DFT results

r²SCAN run on Hg2AuBi [F-43m, No. 216], pressure: 3 GPa finished: lattice parameter along the a axis = 7.176 angstrom, ρ = 14.51 g/cm3, average nearest-neighbor distance ⟨d_NN⟩ = 3.107 angstrom, d_min(Au–first shell) = 3.107 angstrom, longest Au–X distance (X = first-shell neighbor) = 3.107 angstrom, ΔV/V = -4.233 %